Calculations on LiCoCl3 [Cmc21, orthorhombic] with PBEsol+DMFT yield a largest paramagnetic-state d-shell local moment at long times of 2.863 Bohr magnetons and a maximum equal-time d-shell moment of 2.887 Bohr magnetons. Calculations on MoVPt2Te8 [P2] with PBEsol+DMFT yield a largest paramagnetic-state d-shell local moment at long times of 1.083 Bohr magnetons, a maximum equal-time d-shell moment of 2.208 Bohr magnetons and a mass enhancement factor of 1.756. With PBEsol+DMFT, we obtain for Pt3PdFe4 [P4mm, tetragonal] a largest paramagnetic-state d-shell local moment at long times of 2.566 Bohr magnetons and a maximum equal-time d-shell moment of 2.804 Bohr magnetons. With PBEsol+DMFT, we obtain for VFe5Al2 [R-3m, rhombohedral] a largest paramagnetic-state d-shell local moment at long times of 2.201 Bohr magnetons and a maximum equal-time d-shell moment of 2.527 Bohr magnetons.